With HSE06+D3(BJ), we obtain for a freestanding sheet of WMoS4 (space group Cmm2, orthorhombic) (1 monolayer) an ionization energy of 6.2 eV.
With r²SCAN+D3(BJ)-ATM, we obtain for a (110) slab of Rb2MgCdF6 (space group Fm-3m, cubic) (t_film = 11.9 Å) an ionization energy of 7.3 eV.